Computed values

monoclinic hafnium dioxide [No. 14], Se dopant on an O site, charge 0, on the O site with 3 Hf at 2.04 to 2.14 Å, atom: O with 4 Hf at 2.06 to 2.26 Å, 4.3 Å from the defect / r2SCAN meta-GGA / ground-state q$_{Bader}$(O) -1.33 e / defect-induced change in the Bader charge on oxygen 0.02 e
SiO$_{2}$ (amorphous, 4.1 surface OH per nm²), surface O atom (bonded to Si, and to Si of the adsorbate; 0.3 Å below the adsorbate-free surface's top heavy atom; one of 2 alike) beside the adsorbed product of the step O-H* + O-SiCl3* → (O)2SiCl2* + HCl (earlier: SiCl4 binds at O-H and loses Cl as HCl), coverage 0.69 per nm² / r2SCAN on r2SCAN+rVV10 geometries (remark: one small patch, and a learned potential made the glass; the surface is metastable, as it has a lower form; the product may have lower forms) / ground-state partial charge on O from Bader analysis -1.61 e / net Bader charge of the core-ionized oxygen atom, core-hole charge included -0.90 e / initial-state O 1s CLS range over like atoms (max − min) 0.24 eV